Relaxed structures from a DFT study of the reaction SiH3Cl* → SiH2Cl* + H* on Si-terminated TaSi2(10-12) precovered with 7.9 CH3 per nm²

They can include metastable forms and reference structures, such as a clean host or a free molecule. Learned potentials proposed many of the starting structures, and made any amorphous part.

A slab (C12H36Si60Ta27), relaxed in rev-vdW-DF2 with the first 45 atoms held:
135
Lattice="14.3049 0 0 -4.6427 10.6756 0 0 0 25" pbc="T T F"
Si 10.787 1.638 6
Si 6.519 2.264 6.038
Si -0.298 5.197 6
Si 9.74 5.822 6.038
Si 2.923 8.755 6
Si -1.344 9.381 6.038
Si 13.721 0.529 6.488
Si 2.636 4.087 6.488
Si 5.857 7.646 6.488
Ta 8.317 0.564 6.88
Si 4.068 1.101 6.86
Ta 11.538 4.123 6.88
Si 7.289 4.66 6.86
Ta 0.454 7.681 6.88
Si 10.509 8.218 6.86
Ta 0.257 3.004 7.31
Ta 3.478 6.563 7.31
Ta 6.698 10.121 7.31
Ta 1.67 0.107 7.74
Ta 4.891 3.665 7.74
Ta 8.112 7.224 7.74
Si 9.069 3.049 7.759
Si -2.015 6.607 7.759
Si 1.205 10.166 7.759
Si 12.182 1.921 8.132
Si 1.098 5.48 8.132
Si 4.319 9.038 8.132
Si 6.761 2.045 8.581
Si 2.493 2.671 8.62
Si 9.981 5.604 8.581
Si 5.714 6.229 8.62
Si -1.103 9.162 8.581
Si 8.935 9.788 8.62
Si 9.695 0.936 9.069
Si -1.389 4.494 9.069
Si 1.831 8.053 9.069
Si 0.042 1.508 9.442
Si 3.263 5.067 9.442
Si 6.483 8.625 9.442
Ta 4.291 0.971 9.461
Ta 7.512 4.53 9.461
Ta 10.733 8.088 9.461
Ta 10.536 3.411 9.891
Ta -0.548 6.97 9.891
Ta 2.672 10.528 9.891
Ta 4.066 7.612 10.243
Si 5.057 3.454 10.318
Ta 0.879 4.079 10.289
Si 8.276 7.018 10.312
Si -2.814 10.589 10.338
Ta 11.962 0.534 10.389
Si 8.126 2.321 10.671
Si 11.392 5.856 10.7
Si 0.297 9.435 10.684
Si 12.796 3.118 11.097
Si 1.69 6.64 11.12
Si 4.949 10.2 11.166
Si 2.708 2.453 11.315
Si 5.914 6.025 11.255
Si 9.075 9.609 11.402
Si 5.618 1.367 11.818
Si 8.864 4.93 11.801
Si -2.255 8.496 11.821
Ta 3.486 4.982 11.947
Ta 0.293 1.468 11.957
Si 10.257 1.88 12.033
Ta 6.668 8.447 11.985
Si -0.71 5.447 12.108
Si 2.514 8.98 12.14
Ta 6.539 3.796 12.392
Ta 9.735 7.312 12.391
Ta 3.294 0.211 12.51
Ta 7.925 0.81 12.763
Ta 11.223 4.316 12.815
Si 4.265 7.342 12.823
Ta 0.076 7.945 12.764
Si 1.174 4.032 12.868
Si 12.295 1.375 13.201
Si 4.176 2.854 13.323
Si -3.757 10.008 13.331
Si 7.438 6.413 13.425
Si 8.844 3.103 13.546
Si -2.226 6.689 13.533
Si 1.002 10.257 13.54
Si 1.986 6.422 13.74
Si 4.821 9.527 13.719
Si -0.831 3.363 13.955
H 6.104 4.213 14.409
C 6.454 5.273 14.643
H 9.681 7.581 14.587
C 3.166 0.23 14.84
C 8.799 6.924 14.788
C 11.775 0.645 14.891
H 7.63 0.8 14.863
H 10.77 4.402 14.916
H 5.506 5.778 14.887
H -0.303 7.989 14.877
H 7.172 10.223 14.855
C 6.588 0.345 15.022
C -1.239 7.347 15.04
H 10.74 0.926 15.13
C 9.872 3.7 15.054
H 2.366 0.912 15.163
C 3.834 3.123 15.193
H 8.981 9.564 15.246
C -4.277 9.868 15.172
H -1.725 9.916 15.242
H 4.063 0.545 15.385
H 2.774 2.938 15.419
H 4.049 4.174 15.416
H 9.19 6.102 15.394
H 8.155 7.567 15.41
H 6.017 1.16 15.482
H 0.47 0.178 15.645
H 10.276 2.826 15.58
H 7.049 5.131 15.557
C 2.254 6.215 15.637
H -0.88 6.489 15.626
C 4.789 9.065 15.6
H 12.449 0.988 15.689
H 9.238 4.266 15.749
H -1.86 7.992 15.678
H -3.674 9.151 15.747
C -0.48 3.29 15.835
H 5.581 8.333 15.827
H 2.15 10.236 15.765
H 4.44 2.496 15.862
H 3.319 6.225 15.909
H 3.822 8.611 15.867
H 1.823 5.274 16.007
H 0.293 2.546 16.083
H -0.119 4.274 16.173
H 1.759 7.05 16.16
H 4.939 9.951 16.234
H 12.913 3.055 16.404
